Task: estimate the r2SCAN result for T′-neodymium copper oxide.
Answer: root-mean-square displacement of Nd along one axis at 298 K 0.068 Å, root-mean-square displacement of Cu along one axis at 298 K 0.068 Å and root-mean-square displacement of O along one axis at 298 K 0.084 Å